DFT results

When a free-standing (110) film of 10 cation layers cut from zinc blende (F-43m) AlN (indices defined for lattice constants 4.4, 4.4, 4.4 Å, nothing adsorbed) is calculated with r²SCAN+rVV10 (remark: not checked against measurements), the surface stress along the cell's 3.08 Å edge (positive if tensile) is -1.90 N/m, the surface stress perpendicular to the cell's 3.08 Å edge (positive if tensile) is 0.10 N/m and the magnitude of the shear surface stress along the cell's 3.08 Å edge is 0.01 N/m.
We ran LAK on r²SCAN geometries on an In atom (bonded to 6 O; 2.92 Å from the defect) at interstitial H (charge -1; as H on metal; nearest metals In at 1.9 Å, In at 2.0 Å, In at 2.9 Å, In at 3.0 Å and In at 3.2 Å) in a-In2O3 (remark: such values missed their lab check, which had only other elements; a learned potential made the glass; usually not the lowest form at this charge; the sign means little, as η is near 1) and found that its quadrupole coupling C_Q of ¹¹⁵In is 158 MHz.
When the gas-phase reaction La(NiPr2)3 → LaH(NiPr2)2 + iPrN=CMe2 is calculated with r²SCAN-D4//PBE0-D3(BJ) (remark: not checked against measurements), the reaction enthalpy at 298 K is 180.3 kJ/mol.
We ran r²SCAN with semicore states on an O atom (bonded to 1 In and 2 Ga at 1.80 to 2.17 Å) (the higher in coupling of 2 such) in non-crystalline In–Ga–Zn oxide with [In]:[Ga]:[Zn] = 2:2:1 (pristine, quenched model 3) (remark: such values missed their lab check; a learned potential made the glass) and found that its quadrupole coupling C_Q of ¹⁷O is 5.06 MHz.
We ran LAK ΔSCF on r²SCAN geometries on an In atom (with a share of the trapped electrons; neighbours O at 2.11 and 2.18 Å; nearest metal In at 2.83 Å; 1.76 Å from the defect) at an O vacancy holding one H (charge -1; as H on metal; the missing O was bonded to 2 In and 1 Ga; nearest metals In at 1.8 Å, In at 2.1 Å, Ga at 2.1 Å, In at 3.7 Å and Ga at 3.7 Å) in amorphous InGaO_x (In/Ga = 1/1) (remark: not checked against measurements; a learned potential made the glass; metals trap two of the electrons, and in HSE06 such forms are almost never as stable as charge +1; without the cell's charged background, about 0.2 eV higher per unit of positive charge) and found that its core-level In 3d binding-energy shift (relative to its element's mean in the defect-free film) is -0.31 eV.
When an O vacancy in the near-interface region of SiO2 on strained Si0.75Ge0.25(001) (matched to Si) (5.7 Å into the amorphous SiO2 from interface 1, total charge 0, reaction: Si-Si + H2O → Si-OH + H-Si) is calculated with HISS (remark: one path at one site in one model; not checked against measurements), the forward barrier is 1.19 eV, the reverse barrier is 3.40 eV and the reaction energy (final less initial state) is -2.20 eV.
We ran HSE06 on r²SCAN geometries on an O atom (neighbours Ga at 1.88 Å (which has 4 O), In at 2.19 Å (5 O), In at 2.33 Å (6 O), In at 2.41 Å (6 O); 2.99 Å from the defect) at an O vacancy (charge +1; the missing O was bonded to 1 In and 2 Ga; nearest metals Ga at 1.8 Å, In at 1.9 Å, Ga at 2.9 Å, In at 3.0 Å and Zn at 3.3 Å) in amorphous In-Ga-Zn oxide (In:Ga:Zn = 4:2:3) (remark: a learned potential made the glass; this form is never the stable one in HSE06) and found that its net s spin on the atom (in its PAW sphere) is 0.004 electrons and its net p spin on the atom (in its PAW sphere) is 0.059 electrons.
We ran r2SCAN on the N_O defect in a-In-Ga-O (In/Ga = 1/2) (for EF at the conduction band minimum and ½N2 and ½O2 reservoirs, at the oxygen site formerly bound to gallium at 1.84 and 1.88 Å and indium at 2.17 Å) (remark: a learned potential made the glass; not checked against measurements, and a related check on crystals missed; a single hole may be bound too weakly; one site in one model) and found that its formation energy (charge 0) is 4.67 eV.
We ran one-shot HSE06 on r²SCAN+rVV10 orbitals and geometries on an M-phase (P21/c) HfO2 (011) film with 8 layers of metal ions and vacuum on both sides (3 HF adsorbed on each surface per 37 Å² cell) (remark: this method missed its lab check; sensitive to the arrangement of H; the k-mesh can miss a band edge) and found that its ionisation energy (from the bulk band edge, mean of both faces) is 8.56 eV.
When substitutional V on the Cu site at the (111) intrinsic stacking fault in copper (space group Fm-3m, no. 225) is calculated with r2SCAN, the Bader charge of V (on the site nearest the fault plane) is 1.01 e, the distance from V to its nearest atom (on the site nearest the fault plane) is 2.559 Å, the Bader charge of V (far from the fault) is 1.02 e, the distance from V to its nearest atom (far from the fault) is 2.557 Å and the relaxation volume (far from the fault) is 3.9 Å³.
When HfCl4 adsorbed on a full inhibitor layer of butylphosphonic acid (bound by BuPO3H2 + OH* → PC4H10O3* + H2O; 3.4 per nm²) on native oxide of molybdenum, modeled as amorphous MoO3 with 4.1 OH per nm² (lateral cell area: 1.46 nm²) is calculated with HSE06-D3(BJ)//r²SCAN+rVV10 (remark: not checked against measurements; a structure isn't fully relaxed; includes a rearrangement of the surface; one patch of a glass that a learned potential made), the molecular adsorption energy (negative if bound) is -1.34 eV.
When a surface Si atom (bonded to Si and 2 Ge, and to C of the adsorbate; 0.5 Å below the adsorbate-free surface's top heavy atom) beside reacted AlMe3 (split into C2H6Al (on Ge and Si) and CH3 (on Si)) on bare Si0.5Ge0.5(100), with buckled dimers (p(2×2)) (coverage 0.82 per nm²) is calculated with PBEsol ΔSCF on r²SCAN+rVV10 geometries (remark: its lab check passed, but had no case like this; one random arrangement of the alloy; other products may be lower), the core-level Si 2p3/2 binding energy (from the vacuum level of the adsorbate-free surface, calibrated to one measured line) is 104.78 eV and the core-level Si 2p3/2 binding-energy shift (relative to the substrate's own line) is 0.49 eV.
When the removal of one surface atom as ZnCl2(g) on initially bare wurtzite ZnO(10-10), after replacing 4.5 O per nm² by 2 Cl each (1.34 nm² cell) is calculated with r²SCAN+rVV10 (remark: not checked against measurements; a rebuilt layer, which a real surface needn't reach; an upper bound), the removal energy (at the easiest site found, with any ligands taken from the surface) is 2.61 eV.
We ran rev-vdW-DF2//r²SCAN+rVV10 on the etch step (*O)2TiF2 + HF(g) + H2O(g) → (*O)TiF3 + *OH + H2O(g) (HF breaking the Ti-O back bond, with H2O as the proton's relay; once the site has reacted with 1 HF; Ti in place of the reacting Si atom; the site also has a dative bond to *OH) on α-cristobalite SiO2(101) surface with 4.9 single silanols/nm² (periodic slab with a lateral area of 1.63 nm²) (remark: r2SCAN+rVV10 missed its lab check on barriers) and found that its activation barrier (from the adsorbed state) is 0.65 eV, its transition-state energy (relative to the separated reactants) is -0.61 eV, its reverse barrier (from the adsorbed products) is 0.22 eV and its overall barrier (largest rise from any state to a later one, desorption included) is 0.87 eV.
We ran harmonic transition-state theory on RPBE//rev-vdW-DF2 on CH3OH(a) → CH3(a) + OH(a), CoSi(100), Co/Si termination and found that its log10 of the forward rate constant in s⁻¹ (200 °C) is 0.2, its log10 of the forward rate constant in s⁻¹ (300 °C) is 2.6, its log10 of the forward rate constant in s⁻¹ (400 °C) is 4.3, its log10 of the backward rate constant in s⁻¹ (300 °C, per site at unit coverages) is -5.8 and its log10 of the reaction probability per collision from the gas (300 °C) is -11.8.
We ran r²SCAN ΔSCF on Sb on N's site in β-Si3N4 (space group P63/m) (charge -2, on the N site with 3 Si at 1.73 to 1.74 Å, atom: Sb with 5 Si at 2.37 to 2.99 Å and 4 N at 2.71 to 2.99 Å, part of the defect) (remark: such values missed their lab check, which had only other elements) and found that its core-level Sb 3d binding-energy shift (relative to Sb on Si's site at charge +1) is -5.77 eV, its initial-state part of the Sb 3d shift (relative to Sb on Si's site at charge +1) is -5.15 eV and its final-state (screening) part of the Sb 3d shift (relative to Sb on Si's site at charge +1) is -0.62 eV.